Calculated properties

Compound & Space group & Case & Method & Remark & Result \\
\hline
amorphous In-Zn mixed oxide with a molar In-to-Zn ratio of 1:3 & - & O atom (neighbours Zn at 1.94 Å (which has 4 O), Zn at 2.00 Å (3 O), Zn at 2.00 Å (4 O), Zn at 2.13 Å (4 O); 2.59 Å from the defect) at an O vacancy (charge 0; the missing O was bonded to 4 Zn; nearest metals Zn at 1.6 Å, Zn at 1.8 Å, Zn at 1.9 Å, Zn at 2.1 Å and Zn at 3.5 Å), 1 eV broadening applied, energy calibrant: measured ZnO peak & LAK with a full core hole on r2SCAN geometries & not checked against measurements; a learned potential made the glass & absolute height of the 1st of 3 peaks in the oxygen K-edge absorption spectrum 0.99 Mb; maximum cross-section σ$_{max}$ of O K-edge absorption peak 2 of 3 0.51 Mb; maximum cross-section of the 3rd of 3 peaks in the O K-edge absorption spectrum 0.38 Mb \\
GaN (gallium nitride) & - & pair made of scandium on the gallium site and fluorine on the nitrogen site, charge state 0 & r²SCAN & - & QTAIM charge of a single Ga atom 2.3 Å away from the defect centre 1.45 e; QTAIM charge of a single Ga atom 2.4 Å away from the defect centre 0.77 e; QTAIM charge of a single Ga atom 2.5 Å away from the defect centre 1.66 e; QTAIM charge of a single N atom 2.5 Å away from the defect centre -1.64 e; QTAIM charge of a single N atom 2.8 Å away from the defect centre -1.66 e; average Bader charge of 2 N atoms 2.9 Å from the defect center -1.65 e \\
O-deficient site (V_O) with added N close to the a-HfO$_2$/a-InGa$_3$Zn$_2$O$_8$ interface & - & 1.4 Å into the a-InGa$_3$Zn$_2$O$_8$ from interface 1 & HISS & one site in one model; includes a wider rearrangement of the stack; a lower state of another sort isn't counted; a lower structure may be missing; the passivant doesn't stay bonded at the defect; its depth differs with its charge; not checked against measurements & energy gain on capture of a free N atom (positive if bound), Fermi level at the a-InGa$_3$Zn$_2$O$_8$ valence band maximum 11.50 eV; E$_b$(N) at E$_F$ = midgap of a-InGa$_3$Zn$_2$O$_8$ (vs. free N atom, E$_b$ > 0 means bound) 5.78 eV \\
the gas-phase dissociative electron attachment e⁻ + Fe(allyl)2 → Fe(allyl)⁻ + allyl & - & - & CCSD(T)//ωB97X-D3(BJ) & not checked against measurements; some of this molecule's thresholds have a large triples correction & minimum energy thermochemically required for the reaction at 0 K 2.57 eV \\
the reaction SiF2I2* → SiFI2* + F* on Si-terminated HfSi(210) (axes b < c < a) & - & - & rev-vdW-DF2 & this method missed its lab check; an adsorbate has partly split; it probably has a faster way to split & barrier height from the adsorbed reactant to the transition state 0.89 eV \\
amorphous In-Ga-Zn oxide (In:Ga:Zn = 1:2:1) & - & O atom (bonded to 2 In and 2 Ga at 1.94 to 2.44 Å), defect-free, quenched sample 8 & LAK on r2SCAN geometries & such values missed their lab check; a learned potential made the glass & C_Q(¹⁷O) 4.98 MHz \\
Ru(C2H5)F4 adsorbed on Al/Ru-terminated RuAl(110) & - & - & RPBE//rev-vdW-DF2 & the same calculation in rev-vdW-DF2 missed its lab check; some starts fell apart, so it may be short-lived & E$_{form}$ using solid Ru and CH$_4$, HF and H$_2$ gases as references 1.76 eV \\
α-AlF3(01-12) at its fivefold site & - & ligand transfer F* + In(CH3)3 → CH3* + InF(CH3)2, which hands CH3 to a top Al atom (originally bonded to 5 F), 1.92 nm² cell & rev-vdW-DF2//r2SCAN+rVV10 & not checked against measurements & adsorption energy before reaction (negative if bound) -1.59 eV; energy of reaction between the separated reactants and the separated products 1.39 eV; reaction energy to the adsorbed products, referenced to the separated reactants, excluding desorption -1.01 eV; energy of the desorbed gaseous product relative to its adsorbed state 2.40 eV \\
single Sn adatom at an A step (with a square microfacet) of Zn(0001) & - & - & transition-state theory on PBEsol with r2SCAN+rVV10's prefactor & the same calculation in r2SCAN+rVV10 missed its lab check on barriers & ledge-diffusion hop rate per path along the step bottom at 25 °C 1.5e+08 s⁻¹; ledge-diffusion hop rate per path along the step bottom at 100 °C 9.9e+08 s⁻¹; ledge-diffusion hop rate per path along the step bottom at 250 °C 8.9e+09 s⁻¹; ledge-diffusion hop rate per path along the step bottom at 400 °C 3e+10 s⁻¹ \\
fluorine at the Σ7 (321)[-111] symmetric tilt grain boundary in fcc copper & - & Cu substitutional site, 1.4 Å off the boundary plane, 1 solute/0.96 nm² & r²SCAN & this method missed its lab check & impurity segregation energy with respect to the substitutional position in bulk Cu (negative = attractive) -0.76 eV \\
amorphous InGaZnO4 of low density (5.53 g/cm³) & - & O atom (bonded to 1 In, 1 Ga and 1 Zn; 3.84 Å from the defect) at interstitial H (charge +1; as a hydroxyl; nearest metals Zn at 2.4 Å, Ga at 2.7 Å, Zn at 2.8 Å, Ga at 2.8 Å and Zn at 2.9 Å) & LAK on r2SCAN geometries & such values missed their lab check; a learned potential made the glass & C_Q(¹⁷O) 5.31 MHz \\
amorphous In-Ga-Zn oxide (In:Ga:Zn = 2:1:3) & - & O atom (bonded to 2 In and 1 Zn; 3.33 Å from the defect) at an O vacancy holding two H (charge +2; as one H on metal and a hydroxyl; the missing O was bonded to 3 In and 1 Zn; nearest metals In at 2.1 Å, In at 2.1 Å, Zn at 2.5 Å, In at 2.6 Å and Zn at 3.2 Å) & r²SCAN & such values missed their lab check; a learned potential made the glass & C_Q(¹⁷O) 3.19 MHz; quadrupolar asymmetry 0.78 \\
transition state for diffusion of F into the Si-terminated hexagonal MoSi2(10-11) surface & - & F overlayer of 5.6 nm⁻² (4/cell), least-bound adatom between its lowest-energy sites at depth ≤ 2.15 Å and at 2.15–4.3 Å, the rest remaining on the surface & rev-vdW-DF2 & the saddle leads to a state with a displaced host atom & maximum displacement of a substrate atom due to all F atoms in the supercell 1.20 Å; energy cost of the host-lattice distortion caused by all F atoms in the cell together 3.69 eV \\
amorphous Ga-Zn mixed oxide with a molar Ga-to-Zn ratio of 5:1 & - & Zn atom (bonded to 4 O; 2.41 Å from the defect) at interstitial H (charge -1; as a hydroxyl; nearest metals Ga at 2.3 Å, Zn at 2.4 Å, Ga at 2.6 Å, Ga at 3.1 Å and Zn at 3.2 Å) & HSE06 on r2SCAN geometries & such values missed their lab check; a learned potential made the glass; metals trap two of the electrons & ⁶⁷Zn NQCC (C_Q) 27.3 MHz \\
oxidation of Si(SiH$_3$)$_2$(OH)-H at its Si-H bond by CH3C(O)OOH with added HF in aqueous solution (cluster model of Si) & - & 1 mol dm⁻³ preassociated etchant, 3 further water molecules treated explicitly, oxidation in more than one elementary step & PBE0-D3(BJ)/SMD//B3LYP-D4 & this method missed its lab check & ΔG$_{RC}$ relative to isolated reactants (T = 25 °C) 9.1 kJ/mol; free energy of intermediate 1 (adduct) at 25 °C with respect to the separated reactants 54.2 kJ/mol; ΔG(TS2, 4 H transfers) vs. separated reactants at 25 °C 57.2 kJ/mol; relative Gibbs energy of the adduct INT2 (25 °C, separated reactants as zero) 38.7 kJ/mol; Gibbs energy of the third transition state relative to the separated reactants (H-O forms, Si-H breaks, O-O breaks and 3 H transfers, 25 °C) 88.5 kJ/mol; G$_{rel}$ of the product complex (25 °C, reference: infinitely separated reactants) -424.5 kJ/mol \\
non-crystalline In–Ga–Zn oxide with [In]:[Ga]:[Zn] = 1:3:2 & - & Ga atom (bonded to 5 O at 1.88 to 2.09 Å), quenched structure 6, no defects & r2SCAN with semicore states & such values missed their lab check; a learned potential made the glass & ⁷¹Ga quadrupolar coupling constant C_Q -14.5 MHz \\
Ni3Si & Pm-3m & Br trapped at a vacancy of Si, Br next to 12 Ni & r2SCAN+rVV10 on rescaled r2SCAN geometries & not checked against measurements; the small cell strains the interstitial, raising its energy & vacancy trapping energy of interstitial bromine neglecting zero-point energy (positive when trapping is favorable) 6.88 eV; vacancy trap binding energy for the bromine interstitial (attraction positive, r2SCAN ZPVE included) 6.89 eV \\
Ru_2 on the α-cristobalite SiO$_2$(101) surface, surface Cl concentration 4.9 nm⁻² & - & most stable cluster geometry obtained, surface reaction not included & rev-vdW-DF2 & the same calculation in r2SCAN+rVV10 missed its lab check; rests on an intact structure that is metastable against reacting with the surface; the flat form may be barely stable, or a saddle; its magnetic state differs between methods & E$_{form}$ per atom (vs. bulk metal) 4.96 eV; E$_b$/n relative to isolated gas-phase atoms (positive = bound) 2.20 eV \\
AlN, layered hexagonal, buckling suppressed by constraint, Dy dopant on 25% of cation sites & - & cell and ions relaxed to zero stress, single Al$_{36}$Dy$_{12}$N$_{48}$ SQS cell & LDA & the same calculation in HSE06 missed its lab check; 4f levels left out & calculated E$_g$ (counting any defect levels) 1.44 eV \\
bare Pt(111) & - & ordered monolayer of the carboxylic acid C12H24O2 (R-COOH → RCOO* + ½ H2, R = undecyl), 5 molecules per nm², 1 per cell & r2SCAN+rVV10 on rev-vdW-DF2 geometries & this kind of calculation missed its lab check; such changes were mostly too negative & coating-induced work function change -2.15 eV \\
SiMe2(NMe2)2 adsorbed on a free monolayer of WS2 & - & coverage 0.72 per nm², intact & rev-vdW-DF2//r2SCAN+rVV10 & not checked against measurements & binding energy to the surface (negative if bound) -0.51 eV \\
H in place of one Co atom 0.1 Å below the Co/Si-terminated CoSi(100) surface & - & H sits at the side of the vacancy, whose formation is included & BEEF-vdW on rescaled rev-vdW-DF2 geometries & the same calculation in rev-vdW-DF2 missed its lab check on pure metals & segregation energy relative to the equivalent site 4.3 Å below the surface (negative if this site is favored) -1.53 eV \\
non-crystalline Ni$_{36}$Al$_{54}$C$_{10}$ & - & generated by melt quenching & GGA-PBEsol & some light atoms bonded to each other; not fully relaxed; a learned potential made the glass & typical nearest-neighbour C–C separation 2.74 Å; typical distance from C to its nearest Ni neighbor 1.99 Å; typical distance from C to its nearest Al neighbor 2.02 Å; typical nearest-neighbour Ni–Ni separation 2.53 Å; typical distance from Ni to its nearest Al neighbor 2.36 Å; typical nearest-neighbour Al–Al separation 2.66 Å \\
Ni at the (10-13)[1-210] symmetric tilt grain boundary in hcp Ru & - & one solute atom per 0.67 nm² & GGA-PBEsol & the same calculation in r2SCAN missed its lab check & segregation energy at the most stable site, relative to a substitutional site in bulk Ru (negative = favorable segregation) -0.45 eV \\
Si(OEt)4 adsorbed on hydroxylated β-Ga2O3(010), with 5.8 terminal OH and 5.8 bridging OH per nm² & - & coverage 0.73 per nm², intact & r2SCAN+rVV10 & - & Q$_{Bader}$(adsorbate), net 0.02 e; ΔE$_{vac}$ on adsorption -0.78 eV \\
hexagonal La$_2$O$_3$ & - & yttrium on the lanthanum site, charge -1, spin 1/2, about Cs symmetry, nucleus: La with 7 O at 2.30 to 2.76 Å, 6.74 Å from the atom with the most spin & PBEsol on HSE06 geometries & hardly checked against measurements for such a metal; the defect's images may have set the spin's place; the orbital term is left out, and may be large; the isotropic part lacks core polarization & isotropic hyperfine constant a$_{iso}$ of ¹³⁹La 17.2 MHz; lanthanum-139 axial hyperfine parameter b (with A∥ = a + 2b) 0.28 MHz \\
Si$_3$N$_4$(0001) (β phase, NH$_2$: 6.0 nm⁻², NH: 6.0 nm⁻²) & - & O atom (in C3NiO3; bonded to C; one of 3 alike) of the adsorbed product of the step Ni(CO)4 → Ni(CO)3* + CO, adsorbed at a surface density of 0.67 × 10¹⁴ per cm² & r2SCAN ΔSCF on r2SCAN+rVV10 geometries & not checked against measurements; the product may have lower forms; less sure, as electrons probably drifted into a level that the hole pulls down & O 1s binding energy shift relative to O bonded to C in gas-phase Ni(CO)$_4$ -2.76 eV; final-state effect on the O 1s core-electron binding energy shift from O bonded to C in gaseous Ni(CO)$_4$ -1.12 eV \\
bixbyite Sc$_2$O$_3$ & - & pair made of a scandium monovacancy and nitrogen on the oxygen site, energetically preferred configuration in each charge state & r²SCAN & the supercell may bias an open shell's anisotropy; not checked against measurements & min. slope of formation energy vs. (001) biaxial tensile strain across orientational variants of the defect, q = +1, E$_F$ = VBM -35 meV/%; maximum dE_f/dε over defect orientations for biaxial tensile strain in the (001) plane, q = +1, E$_F$ at the VBM 36 meV/%; lowest slope of formation energy vs. tensile strain among defect orientations, uniaxial stress along [110], charge +1, Fermi level at the valence band maximum -20 meV/%; maximum strain derivative of the defect formation energy over orientations, uniaxial tension along [110], charge state +1, Fermi level at the VBM 50 meV/% \\
Co & P63/mmc & in shear on (11-22) along [11-2-3], other stresses relaxed & GGA-PBEsol & - & net magnetic moment of the 2-atom cell under a shear strain of 11.2% 3.16 μB; net magnetic moment of the 2-atom cell under a shear strain of 12.2% 3.17 μB; net magnetic moment of the 2-atom cell under a shear strain of 14% 3.2 μB \\
non-crystalline In–Ga–Zn oxide with [In]:[Ga]:[Zn] = 1:4:1 & - & O atom (bonded to 3 Ga at 1.84 to 1.89 Å), quenched structure 6, no defects & LAK on r2SCAN geometries & such values missed their lab check; a learned potential made the glass & C_Q(¹⁷O) 5.43 MHz \\
Ti$_2$AlC (titanium aluminum carbide) & P6$_3$/mmc, No. 194 & calcium diffusion by exchange with a vacancy, on the Al sublattice, in a pair with one Al vacancy & RPBE on r2SCAN geometries & the same calculation in r2SCAN missed its lab check; a structure wasn't relaxed in its final electronic state & extrinsic diffusion activation energy (fixed vacancy concentration) 0.77 eV \\
interstitial rhenium within the layer of free-standing single-layer 2H-WSe$_2$ & - & - & HSE06 & the same atoms are lower as another defect; such sites, shapes and spins missed their lab check & net spin magnetic moment (q = 0) 1 μB; distance from Re to the nearest Se atom, charge state q = 0 2.46 Å; Q$_B$(Re) at q = 0 0.41 e; net spin magnetic moment (q = -1) 0.0 μB; distance from Re to the nearest W atom, charge state q = -1 2.22 Å; Q$_B$(Re) at q = -1 0.25 e \\